First-principles data

r²SCAN predicts that Fe3SO6 (R3) (under 15 GPa pressure) has a unit cell dimension a of 5.069 Å, a unit cell dimension c of 13.51 Å, a ρ_calc of 4.899 g/cm^3, an average nearest-neighbour interatomic distance of 1.764 Å, a distance from iron to the closest atom in its first coordination shell of 1.817 Å and a first-shell Fe bond distance (max.) of 2.051 Å.
GGA-PBEsol predicts that Li4NbO4 (I4/m) ((001) plane strained biaxially by +0.5%) has a unit cell dimension a of 7.668 Å, a unit cell dimension c of 3.245 Å, a ρ_calc of 3.215 g/cm^3, an average nearest-neighbour interatomic distance of 1.927 Å, a distance from lithium to the closest atom in its first coordination shell of 1.926 Å and a first-shell Li bond distance (max.) of 2.045 Å.